Calculated properties

Task: estimate the RPA+ on r2SCAN's orbitals result for sodium hopping between interstitial positions in MgO (magnesia) (rock-salt, q=+1) (remark: this method missed its lab check).
Answer: Em (3D) 0.33 eV